First-principles data

Task: estimate the r2SCAN-D4//ωB97X-D3(BJ) result for electron-impact dissociative attachment of C₂H₃Cl gas forming CH₂CCl and H⁻ (parent molecule: chloroethylene) (remark: not checked against measurements).
Answer: thermochemical threshold energy at 0 K 3.68 eV

Q: What does PBE0-D3(BJ)//ωB97X-D3(BJ) give for electron-impact dissociative attachment of HfF₂(NH₂) gas forming HfF(NH₂) and F⁻ (remark: not checked against measurements; the spin-orbit correction may lower a closed shell slightly too much)?
A: The thermochemical threshold energy at 0 K is 3.56 eV.

Task: estimate the PBE0-D3(BJ)//ωB97X-D3(BJ) result for the reaction Nb(SH)₂(g) + e⁻ → Nb(SH)(g) + SH⁻(g) (remark: not checked against measurements).
Answer: thermochemical threshold energy at 0 K 1.45 eV

Q: What does ωB97M-V//ωB97X-D3(BJ) give for the gas-phase dissociative ionization e⁻ + Mo(NtBu)Br → Mo(NtBu) + Br⁺ + 2 e⁻ (remark: not checked against measurements; a ground state's spin is unsure)?
A: The thermochemical threshold energy at 0 K is 16.02 eV.

Q: What does r2SCAN-D4//ωB97X-D3(BJ) give for the gas-phase ion-pair formation e⁻ + CoCp(CO)(N2) → Co(CO)(N2)⁺ + Cp⁻ + e⁻ (remark: not checked against measurements; a ground state's spin is unsure)?
A: The thermochemical threshold energy at 0 K is 8.85 eV.

Task: estimate the ωB97M-V//ωB97X-D3(BJ) result for the gas-phase ion-pair formation e⁻ + TaCl(NMe2) → Ta(NMe2)⁺ + Cl⁻ + e⁻ (remark: not checked against measurements; a ground state's spin is unsure; spin-contaminated).
Answer: thermochemical threshold energy at 0 K 8.14 eV

Q: What does B2GP-PLYP-D3(BJ)//ωB97X-D3(BJ) give for the gas-phase ion-pair formation e⁻ + BMe2I → BMe2⁺ + I⁻ + e⁻ (remark: not checked against measurements)?
A: The thermochemical threshold energy at 0 K is 6.74 eV.

Task: estimate the PBE0-D3(BJ)//ωB97X-D3(BJ) result for the gas-phase ion-pair formation e⁻ + SiMe3(NEt2) → SiMe3⁻ + NEt2⁺ (rearranged) + e⁻ (remark: not checked against measurements).
Answer: thermochemical threshold energy at 0 K 8.25 eV

Q: What does ωB97M-V//ωB97X-D3(BJ) give for the gas-phase dissociative ionization e⁻ + W(CO)4(NCMe) → W(CO)4⁺ + MeCN + 2 e⁻ (NCMe: acetonitrile) (remark: not checked against measurements; far from the other functionals)?
A: The thermochemical threshold energy at 0 K is 9.38 eV.

Q: What does PBE0-D3(BJ)//ωB97X-D3(BJ) give for the neutral F loss channel in DEA to gaseous CHF₂CF₂CH₂F leaving CHF₂CFCH₂F⁻ as a loosely bound complex (parent molecule: 1,1,2,2,3-pentafluoropropane) (remark: not checked against measurements)?
A: The thermochemical threshold energy at 0 K is 2.40 eV.

Q: What does B2GP-PLYP-D3(BJ)//ωB97X-D3(BJ) give for IrH(g) + e⁻ → Ir(g) + H⁻(g) (remark: not checked against measurements; includes a large, rough spin-orbit shift)?
A: The thermochemical threshold energy at 0 K is 2.44 eV.

Task: estimate the CCSD(T)//ωB97X-D3(BJ) result for the reaction S₃(g) + e⁻ → S₂⁺(g) + S⁻(g) + e⁻ (parent molecule: trisulfur) (remark: not checked against measurements; spin-contaminated).
Answer: thermochemical threshold energy at 0 K 9.78 eV